ordered In0.25Al0.75P0.5Sb0.5 (space group P3m1, trigonal), (11-20) facet, 8.3 Å film by SCAN+rVV10 → EA 3.9 eV
ordered InP0.875As0.125 (space group Amm2, orthorhombic), neutral V_In defect (site 2 of 6), 32-atom cell by PBEsol (remark: doubtful) → total magnetic moment per cell 0.157 μ_B, largest local magnetic moment (spin contribution) 0.014 μ_B
ordered Mg0.25Cd0.75Te (space group P-43m, cubic), Cu_Cd defect, 1 in 12 by HSE06 (remark: doubtful) → total magnetic moment per cell 1 μ_B, largest local magnetic moment (spin contribution) 0.211 μ_B
In2Pd (space group Fm-3m, cubic), (111) facet, 7.3 Å film by LDA (remark: doubtful: it includes the strain energy of another functional's geometry) → γ_surf 0.9 J/m2